With r2SCAN, we obtain for Ca3Mg2Au3 [P63/mcm] a hyperbolic bandwidth of 0.00 eV and an average interband contribution to Im(ε) in the 800–2500 nm range of 35.